At the r2SCAN+rVV10 level, the reaction C6H6O3P* + H* → PhPO3H2 at a full inhibitor layer of phenylphosphonic acid (bound by PhPO3H2 + OH* → PC6H6O3* + H2O; 3.4 per nm²) on amorphous SiO$_2$ with 4.1 OH/nm² (1.45 nm² periodic slab model) (remark: this method missed its lab check on layers' densities and losses; one patch of a glass that a learned potential made; the slab has a lower form) shows a reaction energy (to the adsorbed products) of 2.26 eV, a reaction energy (to the separated products) of 3.72 eV and a desorption energy of the gaseous product of 1.46 eV. According to optB88-vdW//r2SCAN+rVV10, the reaction [C2H6N]* + Ru(EtCp)2 → EtCp* + [C2H6N]Ru(EtCp) (Ru(EtCp)2 = bis(ethylcyclopentadienyl)ruthenium) at a full inhibitor layer of (dimethylamino)trimethylsilane (bound by SiMe3(NMe2) → SiC3H9* + C2H6N*; 1.1 per nm²) on Ru(0001) with O adatoms occupying 25% of the hcp hollow sites in a (2×2) array (1.76 nm² periodic slab model) (remark: not checked against measurements; a structure isn't fully relaxed) has a reaction energy (from the separated reactants to the separated products) of 2.78 eV. At the HSE06-D3(BJ)//r2SCAN+rVV10 level, the reaction Si3H8 → SiH(SiH3)2* + H* on amorphous HfO$_2$ with 6.7 OH/nm² (1.19 nm² periodic slab model) (remark: not checked against measurements; one patch of a glass that a learned potential made) shows a reaction energy (from the separated reactants to the adsorbed products) of 0.05 eV. According to rev-vdW-DF2//r2SCAN+rVV10, the reaction Hf(NMe2)4 → C8H23HfN4* + H* (by C-H scission; Hf(NMe2)4 = tetrakis(dimethylamido)hafnium) at a full inhibitor layer of aniline (bound by aniline → C6H6N* + ½ H2; 3.9 per nm²), less one molecule per cell, on clean (100) surface of copper (1.01 nm² periodic slab model) (remark: not checked against measurements; a product has no bond to the surface, and might desorb; the inhibitors move aside, over an unknown barrier) has a reaction energy (from the separated reactants to the adsorbed products) of 0.10 eV. According to HSE06-D3(BJ)//r2SCAN+rVV10, the reaction N-H* + Ru(EtCp)2 → N-Ru(EtCp)* + EtCpH (Ru(EtCp)2 = bis(ethylcyclopentadienyl)ruthenium) on β-Si3N4(0001) with 6.0 Si-H and 6.0 NH per nm² (1.50 nm² cell) (remark: not checked against measurements; the gaseous product is hardly bound there) has a reaction energy (from the separated reactants to the adsorbed products) of 1.99 eV. At the optB88-vdW//r2SCAN+rVV10 level, the reaction [C6H5N]H* + CoCp(CO)2 → [C6H5N]Co(CO)2* + CpH (CoCp(CO)2 = dicarbonyl(cyclopentadienyl)cobalt) at a full inhibitor layer of aniline (bound by aniline → C6H6N* + ½ H2; 2.0 per nm²), less one molecule per cell, on clean (0001) surface of cobalt (1.47 nm² periodic slab model) (remark: not checked against measurements; a structure isn't fully relaxed; other bonds change too) shows a reaction energy (from the separated reactants to the separated products) of -0.84 eV. According to r2SCAN+rVV10, the reaction RuCp2 → C10H9Ru* + H* (by C-H scission; RuCp2 = bis(cyclopentadienyl)ruthenium) on clean (111) surface of iridium (1.02 nm² periodic slab model) (remark: not checked against measurements) has a reaction energy (from the separated reactants to the adsorbed products, with the surface annealed) of -2.41 eV. At the HSE06-D3(BJ)//r2SCAN+rVV10 level, the reaction Mo(C6H6)* + H2 → Mo(H2)* + C6H6 (with the co-reactant's H-H bond parted) on amorphous TiO$_2$ surface model with OH at 4.1 nm⁻² and a bound Mo(C$_6$H$_6$) species produced from Mo(C$_6$H$_6$)$_2$ with loss of C$_6$H$_6$ (1.46 nm² periodic slab model) (remark: not checked against measurements; one patch of a glass that a learned potential made; the precursor's own reaction is doubtful) shows a reaction energy (from the separated reactants to the separated products) of 1.45 eV.